Calculated properties

La2Zn2GeSn (P-6m2, #187) / SCAN+rVV10 / computed Eg 0.0 eV